15R-SiC in R3m, at 15 GPa | LDA | calculated band gap: 1.91 eV [measured: SiC (15R, R3m) at ambient pressure: band gap = 3.02 eV (0 K, indirect)]
Mg2SeTe in I-42d, -0.75% (100) biaxial strain | evGW0@PBEsol | calculated band gap: 3.63 eV
SnGeO4 in Pmmm | HSE06 | calculated band gap: 2.80 eV
Nb2W5 in R-3m | HSE06 | calculated band gap: 0.00 eV
La2GaAl2Sn in Amm2 | r2SCAN | calculated band gap: 0.00 eV
MgCd2STe2 in P3m1 | r2SCAN | calculated band gap: 1.27 eV
ZnAl2SeTe3 in P1, uniaxial strain ε = -1.5% along [001] | RS-DDH | calculated band gap: 2.55 eV
KTaAs2 in I-42d, +1.6% (001) biaxial strain | HSE06 | calculated band gap: 1.02 eV